Task: estimate the r2SCAN-D4/SMD//B3LYP-D4 with no outer waters result for the aqueous conversion of [Zn(C3H3O4)(H2O)5]⁺ (octahedral, singlet, ligand bound by 1 carboxyl O, protonated at carboxyl O) to [Zn(C3H3O4)(H2O)4]⁺ (trigonal bipyramidal, singlet, ligand bound by 1 carboxyl O, protonated at carboxyl O) (balanced by liquid water; ligand, in any protonation state: malonate) (remark: not checked against measurements).
Answer: standard Gibbs energy change at 25 °C 9.5 kJ/mol

Q: What does LC-ωPBE-D3(BJ)/SMD//B3LYP-D4 with no outer waters give for the aqueous conversion of [Ni(NH3)4(H2O)2]²⁺ (octahedral, triplet) to [Ni(NH3)4]²⁺ (square planar, singlet) (water gained or lost referenced to the liquid) (remark: not checked against measurements)?
A: The standard Gibbs energy change at 25 °C is 19.1 kJ/mol.

Task: estimate the LC-ωPBE-D3(BJ)/SMD//B3LYP-D4 with no outer waters result for the aqueous conversion of [Mn(NH3)(OH)(H2O)4]²⁺ (octahedral, quintet) to [Mn(NH3)(OH)(H2O)3]²⁺ (square pyramidal, quintet) (balanced by liquid water) (remark: not checked against measurements).
Answer: standard Gibbs energy change at 25 °C 16.3 kJ/mol

Q: What does r2SCAN-D4/SMD//B3LYP-D4 with no outer waters give for the aqueous conversion of [Cu(C6H5O7)(H2O)3]⁻ (octahedral, doublet, ligand bound by 1 alcohol OH and 2 carboxyl O, protonated at coordinated alcohol O) to [Cu(C6H5O7)(H2O)2]⁻ (square pyramidal, doublet, ligand bound by 1 alcohol OH and 2 carboxyl O, protonated at coordinated alcohol O) (balanced by liquid water; ligand, in any protonation state: citrate) (remark: not checked against measurements)?
A: The standard Gibbs energy change at 25 °C is -2.4 kJ/mol.

Q: What does LC-ωPBE-D3(BJ)/SMD//B3LYP-D4 with no outer waters give for the aqueous conversion of [Cu(NH2OH)(OH)(H2O)3]⁺ (square pyramidal, doublet, ligand bound by 1 amine N, protonated at O on N) to [Cu(NH2OH)(OH)(H2O)4]⁺ (octahedral, doublet, ligand bound by 1 amine N, protonated at O on N) (balanced by liquid water; ligand, in any protonation state: hydroxylamine) (remark: not checked against measurements)?
A: The standard Gibbs energy change at 25 °C is 6.8 kJ/mol.

Q: What does PBE0-D3(BJ)/SMD//B3LYP-D4 with no outer waters give for the aqueous conversion of [Co(HO2)3(H2O)3]⁻ (octahedral, quartet, ligand bound by 3 O, protonated at O ×3) to [Co(HO2)3(H2O)]⁻ (tetrahedral, quartet, ligand bound by 3 O, protonated at O ×3) (balanced by liquid water; ligand, in any protonation state: peroxide) (remark: not checked against measurements)?
A: The standard Gibbs energy change at 25 °C is -23.1 kJ/mol.

Task: estimate the r2SCAN-D4/SMD//B3LYP-D4 with no outer waters result for the aqueous conversion of [Hf(SO3)(OH)2(H2O)3] (pentagonal bipyramidal, singlet, ligand bound by 2 O) to [Hf(HSO3)(OH)3(H2O)2] (octahedral, singlet, ligand bound by 1 O, protonated at O) (balanced by liquid water; ligand, in any protonation state: sulfite) (remark: not checked against measurements).
Answer: standard Gibbs energy change at 25 °C -3.6 kJ/mol

Q: What does ωB97M-V/SMD//B3LYP-D4 with no outer waters give for the aqueous conversion of [As(C2H4NO2)(OH)5]⁻ (octahedral, singlet, ligand bound by 1 amine N) to [AsO2(C2H4NO2)(OH)]⁻ (tetrahedral, singlet, ligand bound by 1 amine N) (balanced by liquid water; ligand, in any protonation state: glycinate) (remark: not checked against measurements)?
A: The standard Gibbs energy change at 25 °C is -1.7 kJ/mol.

Task: estimate the LC-ωPBE-D3(BJ)/SMD//B3LYP-D4 with no outer waters result for the aqueous conversion of [Ga(S2O3)(H2O)5]⁺ (octahedral, singlet, ligand bound by 1 S) to [Ga(S2O3)(H2O)4]⁺ (octahedral, singlet, ligand bound by 1 S and 1 sulfuryl O) (balanced by liquid water; ligand, in any protonation state: thiosulfate) (remark: not checked against measurements).
Answer: standard Gibbs energy change at 25 °C 3.7 kJ/mol

Task: estimate the LC-ωPBE-D3(BJ)/SMD//B3LYP-D4 with no outer waters result for the aqueous conversion of [As(C2H4NO2)(OH)2] (seesaw, singlet, ligand bound by 1 amine N and 1 carboxyl O) to [AsO(C2H4NO2)] (trigonal pyramidal, singlet, ligand bound by 1 amine N and 1 carboxyl O) (balanced by liquid water; ligand, in any protonation state: glycinate) (remark: not checked against measurements).
Answer: standard Gibbs energy change at 25 °C 8.8 kJ/mol

Q: What does LC-ωPBE-D3(BJ)/SMD//B3LYP-D4 with no outer waters give for the aqueous conversion of [MoO2F3(H2O)]⁻ (distorted octahedral, singlet) to [MoO2F3]⁻ (trigonal bipyramidal, singlet) (water gained or lost referenced to the liquid) (remark: not checked against measurements)?
A: The standard Gibbs energy change at 25 °C is -9.7 kJ/mol.

Task: estimate the LC-ωPBE-D3(BJ)/SMD//B3LYP-D4 with no outer waters result for the aqueous reaction [ScF$_{4}$(H$_{2}$O)$_{2}$]⁻ (OC-6, S = 0) → [ScF$_{4}$(H$_{2}$O)]⁻ (TBPY-5, S = 0) (water gained or lost referenced to the liquid) (remark: not checked against measurements).
Answer: standard Gibbs energy change at 25 °C 2.5 kJ/mol